Calculated properties

r²SCAN+rVV10 run on Mg2RhCu3 (R-3m), (11-23) surface finished: surface energy = 1.7 J/m²